We ran r2SCAN meta-GGA on an O atom (bonded to 1 In and 2 Ga; 3.28 Å from the defect) at an O vacancy (charge 0; the missing O was bonded to 3 In and 1 Zn; nearest metals In at 1.7 Å, Zn at 1.7 Å, In at 2.3 Å, In at 2.6 Å and Ga at 3.6 Å) in InGaZnO4 with an amorphous structure (remark: such values missed their lab check; a learned potential made the glass) and found that its ¹⁷O quadrupole coupling constant (C_Q) is 5.59 MHz and its EFG tensor asymmetry is 0.61.